{"compound": "zinc-blende AlP", "space_group": "F-43m", "system": "Sn on P's site, charge +1, 2 unpaired electrons", "method": "r2SCAN", "remark": "rough, as its electronic state depends on the k-points", "nearest-neighbor Sn–Al distance [Å]": 2.57, "Sn–Al stretching force constant for the nearest Al atom [eV/Å²]": 7.6, "Sn–Al distance (2nd to 4th nearest Al atoms) [Å]": 2.70, "Sn–Al stretching force constant for the 2nd to 4th nearest Al atoms [eV/Å²]": 2.9}